Q: What does PET-OMat-S (machine-learned potential) give for rhombohedral BSiPN4 (space group R3)?
A: The bulk modulus B0 is 205 GPa.

Q: What does r²SCAN give for cubic BaNbO3 (at 5 GPa)?
A: The bulk modulus B0 is 207 GPa.

Q: What does GGA-PBEsol give for monoclinic In2Ga2N3As (space group Pm)?
A: The bulk modulus B0 is 116 GPa.

Task: estimate the MACE-MPA-0 (machine-learned potential) result for hexagonal VPdGa (space group P-62m).
Answer: bulk modulus B0 123 GPa

Task: estimate the SevenNet-0 (machine-learned potential) result for HfAu4Ag (space group C2/m).
Answer: bulk modulus B0 121 GPa

Q: What does HSE06 give for tetragonal MgSc2Ir (space group P4/mmm)?
A: The bulk modulus B0 is 73 GPa.

Q: What does GFN1-xTB (tight binding) give for monoclinic ZrMoS4 (space group Cm) (remark: doubtful: it relaxed to a cell whose proportions differ from the given one's by over 8%)?
A: The bulk modulus B0 is 50 GPa.

Q: What does MACE-MPA-0 (machine-learned potential) give for tetragonal ordered TiMoGe0.5Si0.5 (space group P4mm) (remark: doubtful: the cell is unstable against strain in DFT)?
A: The bulk modulus B0 is 207 GPa.